Computed values

Formula	Space group	System	observed	Functional	Remark	Result
WAlN2	P3m1	(11-20) surface, 6.0 Å film	-	vdW-DF-C09	-	electron affinity 3.58 eV
wurtzite aluminium arsenide(11-20)	P63mc, no. 186	4.0 Å film	bulk AlAs (F-43m): smallest direct gap 2.9 eV (300 K)	HSE06@PBE	-	theoretical smallest direct gap 2.839 eV
L12 Pd3Sn(111)	Pm-3m, no. 221	7.0 Å film	-	PBE	-	surface energy 1.10 J/m2
Al3As2Sb	P3m1	neutral Al vacancy (site 3 of 6), 48-atom cell	-	PBE+D3(BJ)	doubtful	net spin moment of the cell 0.261 μB; largest spin moment on one atom 0.011 μB